Simulation summary

monoclinic Hf₂TiRu₆Fe₃C₃ [#12] by DFT-r2SCAN => average distance between Hf and its 12 nearest neighbours 2.809 Å, average distance between Ti and its 12 nearest neighbours 2.785 Å
orthorhombic Ti₁₂HfIn₃ [#44] by DFT-r2SCAN => average distance between Hf and its 12 nearest neighbours 2.947 Å